First-principles data

When a surface Zn atom (bonded to 3 O, and to Cl of the adsorbate; 1.7 Å below the adsorbate-free surface's top heavy atom) beside intact adsorbed HfCl4 on clean surface of InGaZnO4 in the amorphous phase (surface coverage 0.86 nm⁻²) is calculated with PBEsol ΔSCF on r2SCAN+rVV10 geometries (remark: its lab check passed, but had no case like this; one small patch, and a learned potential made the glass; its calibration, in a metal, may not carry over), the core-level Zn 2p3/2 binding energy (from the vacuum level of the adsorbate-free surface, calibrated to one measured line) is 1027.55 eV. We ran r2SCAN ΔSCF on r2SCAN+rVV10 geometries on a surface Zn atom (bonded to 3 O, and to N of the adsorbate; 0.1 Å above the adsorbate-free surface's top heavy atom; one of 2 alike) beside the adsorbed product of the step Hf(NEtMe)4 → Hf(NEtMe)3* + NEtMe* on wurtzite (B4) ZnO with a bare (10-10) surface (surface coverage 0.75 nm⁻²) (remark: its lab check passed, but had no case like this; its calibration, in a metal, may not carry over; the product may have lower forms) and found that its core-level Zn 2p3/2 binding energy (from the vacuum level of the adsorbate-free surface, calibrated to one measured line) is 1026.05 eV.